Computed values

Compound & Symmetry & Method & Atomic volume [Å³/atom] \\
\hline
Sr2Zn2In2GaPb3 & C2 & r2SCAN+rVV10 & 26.9 \\
Ta4Pd3Pt3 & Cmmm & MACE-MPA-0 (machine-learned potential) & 16.3 \\